Simulation summary

According to DFT-r2SCAN, Y2RhCuGa4 (space group Amm2) has an Y 4d partial density of states at the Fermi level per eV per Y atom of 0.61, a Rh 4d partial density of states at the Fermi level per eV per Rh atom of 0.36, a Cu 3d partial density of states at the Fermi level per eV per Cu atom of 0.080, a Ga 4s partial density of states at the Fermi level per eV per Ga atom of 0.027 and a Ga 4p partial density of states at the Fermi level per eV per Ga atom of 0.26.
At the DFT-r2SCAN level, Hf4Bi2SbAs (space group P-3m1, #164) shows an As 4p partial density of states at the Fermi level per eV per As atom of 0.023.